Computed values

Compound & Symmetry & Case & Method & Remark & Result \\
\hline
AlScN$_2$ & C2/m & +1.5% shear strain between [010] and [100] & PBEsol & - & mean distance to the nearest neighbour 2.085 Å; shortest distance from Al to its first shell of neighbours 2.038 Å; longest distance from Al to its first shell of neighbours 2.178 Å \\
thiogallate-type Al$_2$CdSe$_4$ & - & +2.4% biaxial strain in the (001) plane, other dimensions held & PBEsol & - & mean distance to the nearest neighbour 2.454 Å; shortest distance from Se to its first shell of neighbours 2.417 Å; longest distance from Se to its first shell of neighbours 2.671 Å \\
Sn$_3$Se$_4$Te$_2$ & P$\bar{3}$m1 & +2% biaxial strain in the (0001) plane, other dimensions held & PBE+D3(BJ) & - & mean distance to the nearest neighbour 2.830 Å; shortest distance from Sn to its first shell of neighbours 2.770 Å; longest distance from Sn to its first shell of neighbours 2.941 Å \\
PtSnS$_3$Se & P3m1 & -2.4% biaxial strain in the (0001) plane, other dimensions held & PBE+D3(BJ) & - & mean distance to the nearest neighbour 2.488 Å; shortest distance from S to its first shell of neighbours 2.387 Å; longest distance from S to its first shell of neighbours 2.557 Å \\
TiTaO$_4$ & P$\bar{4}$2$_1$m & on the lattice of TaNbO4 & PBEsol & - & mean distance to the nearest neighbour 2.003 Å; mean distance from the Ti site to its 6 nearest neighbours 2.043 Å \\
CuCoCr$_6$ & P$\bar{6}$m2 & on the lattice of V6CoCu & PBE & - & mean distance to the nearest neighbour 2.491 Å; mean distance from the Cr site to its 12 nearest neighbours 2.635 Å \\
GaBi$_3$Te$_6$ & - & freestanding sheet, on the lattice of Bi3SbTe6 & PBEsol & - & mean distance to the nearest neighbour 2.948 Å; height between the outermost atoms 7.419 Å; mean distance from the Ga site to its 6 nearest neighbours 2.972 Å \\
Sn3Se5S & - & sheet, +2% biaxial strain in its plane & PBE & - & mean distance to the nearest neighbour 2.704 Å; height between the outermost atoms 3.153 Å; shortest distance from Se to its first shell of neighbours 2.745 Å; longest distance from Se to its first shell of neighbours 2.769 Å \\
MoTe2 & - & sheet & PBE & - & mean distance to the nearest neighbour 2.741 Å; height between the outermost atoms 4.127 Å; lattice constant a 3.447 Å; lattice constant b 6.367 Å; mean distance from the Mo site to its 8 nearest neighbours 2.797 Å \\
GaBa$_2$PO$_6$ & Pmm2 & on the lattice of Ba2GaVO6 & PBE & - & mean distance to the nearest neighbour 1.964 Å; mean distance from the P site to its 5 nearest neighbours 1.734 Å \\
Ti$_3$SrBa$_2$O$_9$ & Cmmm & +2.4% uniaxial strain along [100], other dimensions held & r2SCAN & - & mean distance to the nearest neighbour 2.154 Å; shortest distance from Ti to its first shell of neighbours 1.984 Å; longest distance from Ti to its first shell of neighbours 2.034 Å \\
VSeTe & P$\bar{6}$m2 & -3.6% biaxial strain in the (0001) plane, other dimensions held & rev-vdW-DF2 & - & mean distance to the nearest neighbour 2.576 Å; shortest distance from Se to its first shell of neighbours 2.484 Å; longest distance from Se to its first shell of neighbours 2.484 Å \\
InGaO$_3$ & R$\bar{3}$c & on the lattice of ScInO3 & PBE & - & mean distance to the nearest neighbour 2.105 Å; mean distance from the Ga site to its 6 nearest neighbours 2.103 Å \\
MgZnSe2 & P4/mmm & +2.25% shear strain between [110] and [001] & PBE & - & mean distance to the nearest neighbour 2.721 Å; shortest distance from Zn to its first shell of neighbours 2.721 Å; longest distance from Zn to its first shell of neighbours 2.723 Å \\
B31 NiSi & - & +6.75% shear strain between [010] and [100] & LDA & - & mean distance to the nearest neighbour 2.240 Å; shortest distance from Si to its first shell of neighbours 2.240 Å; longest distance from Si to its first shell of neighbours 2.700 Å \\
InAuO$_3$ & C2/c & -3% biaxial strain in the (010) plane & PBE & doubtful & mean distance to the nearest neighbour 2.046 Å \\
Hf$_4$SSe$_5$Te$_2$ & P3m1 & on the lattice of Pt4SSe5Te2 & PBE+D3(BJ) & - & mean distance to the nearest neighbour 2.590 Å; mean distance from the Hf site to its 6 nearest neighbours 2.613 Å \\
NbZrCN & P4/mmm & -1.5% uniaxial strain along [001], other dimensions held & PBEsol & - & mean distance to the nearest neighbour 2.205 Å; shortest distance from Nb to its first shell of neighbours 2.205 Å; longest distance from Nb to its first shell of neighbours 2.266 Å \\
MoReSe4 & - & sheet, +1% biaxial strain in its plane & PBEsol & - & mean distance to the nearest neighbour 2.504 Å; height between the outermost atoms 3.549 Å; shortest distance from Se to its first shell of neighbours 2.484 Å; longest distance from Se to its first shell of neighbours 2.583 Å \\
MoS2 & - & sheet, +1.5% uniaxial strain along a shortest lattice vector & PBE & - & mean distance to the nearest neighbour 2.408 Å; height between the outermost atoms 3.115 Å; shortest distance from Mo to its first shell of neighbours 2.408 Å; longest distance from Mo to its first shell of neighbours 2.421 Å; transverse strain in the plane -0.376 % \\
GeSnS$_4$ & - & freestanding sheet & PBEsol & - & mean distance to the nearest neighbour 2.446 Å; height between the outermost atoms 2.901 Å; lattice constant a 3.520 Å; lattice constant b 6.109 Å; mean distance from the S site to its 3 nearest neighbours 2.489 Å \\
Sm$_2$O$_3$ & P$\bar{3}$m1 & on the lattice of Nd2O3 & PBEsol & - & mean distance to the nearest neighbour 2.338 Å; mean distance from the Sm site to its 7 nearest neighbours 2.429 Å \\
BaHF & F$\bar{4}$3m & on the lattice of SrHF & PBEsol & - & mean distance to the nearest neighbour 2.499 Å; mean distance from the Ba site to its 8 nearest neighbours 2.499 Å \\
CuNiRu & I4mm & +1.5% uniaxial strain along [100], other dimensions held & PBE & - & mean distance to the nearest neighbour 2.555 Å; shortest distance from Cu to its first shell of neighbours 2.580 Å; longest distance from Cu to its first shell of neighbours 2.702 Å \\
Nb3VC2 & P3m1 & +2.4% shear strain between [0001] and [11-20] & PBE & - & mean distance to the nearest neighbour 2.145 Å; shortest distance from V to its first shell of neighbours 2.069 Å; longest distance from V to its first shell of neighbours 2.079 Å \\
TiGeO$_4$ & F$\bar{4}$3m & on the lattice of SiGeO4 & r2SCAN & - & mean distance to the nearest neighbour 1.640 Å; mean distance from the Ti site to its 4 nearest neighbours 1.688 Å \\
In$_4$Ni & Ccce & +2% biaxial strain in the (001) plane, other dimensions held & PBE & - & mean distance to the nearest neighbour 2.727 Å; shortest distance from In to its first shell of neighbours 2.727 Å; longest distance from In to its first shell of neighbours 3.193 Å \\
SnPdAg$_2$ & P4/nmm & on the lattice of Ag2NiSn & PBEsol & - & mean distance to the nearest neighbour 2.737 Å; mean distance from the Pd site to its 12 nearest neighbours 2.816 Å \\
Al$_2$Zr$_8$C$_3$N$_3$ & P$\bar{3}$m1 & - & PBE & doubtful & mean distance to the nearest neighbour 2.381 Å; lattice constant c 25.14 Å \\
NiIBr & - & freestanding sheet, +2% biaxial strain in its plane & PBEsol & - & mean distance to the nearest neighbour 2.601 Å; height between the outermost atoms 2.801 Å; shortest distance from I to its first shell of neighbours 2.660 Å; longest distance from I to its first shell of neighbours 2.660 Å \\
Nb$_3$TaC$_2$N$_2$ & Pmm2 & +1.5% biaxial strain in the (001) plane, other dimensions held & r2SCAN & - & mean distance to the nearest neighbour 2.260 Å; shortest distance from Nb to its first shell of neighbours 2.249 Å; longest distance from Nb to its first shell of neighbours 2.286 Å \\
MoW$_3$O$_{12}$ & I4mm & +1.5% biaxial strain in the (100) plane, other dimensions held & PBEsol & - & mean distance to the nearest neighbour 1.832 Å; shortest distance from Mo to its first shell of neighbours 1.731 Å; longest distance from Mo to its first shell of neighbours 1.927 Å \\